First-principles data

hydrogenated amorphous silicon carbonitride (SiCN:H) with 21% H (modelled as Si46N32C26H28), reaction Si-C + H2 → Si-H + H-C of one molecule with one Si-C bond, at one 1.9 Å bond picked as typical, with the attacked Si bonded to 3 N and 1 C, and the leaving C to 1 H and 3 Si at angles of 87°, 123° and 136° to the bond / transition-state theory on r2SCAN+rVV10 (remark: not checked against measurements; the glass is a bond-switching model; other bonds change too; this glass's gap and easiest reactions may be those of defects; may be several orders of magnitude too high; no tunnelling or back reaction) / log10(k/s⁻¹) at 25 °C, with the molecule already next to the bond: -35.7 / log10 of the number of reactions per bond per second at 25 °C when equilibrated with the gas at 1 bar: -44.5
outward diffusion of H at the stepped Rh(211) surface, the most weakly bound atom of an adsorbed layer of 9.9 H atoms/nm² (7 per cell), with the others left on the surface, from its most stable site 2.15 to 4.3 Å deep to that up to 2.15 Å deep, no tunneling / RPBE + harmonic transition-state theory on rescaled rev-vdW-DF2 geometries and vibrations (remark: not checked against measurements) / base-10 logarithm of the rate constant in s⁻¹ at 200 °C: 8.4 / base-10 logarithm of the rate constant in s⁻¹ at 300 °C: 9.1 / base-10 logarithm of the rate constant in s⁻¹ at 400 °C: 9.7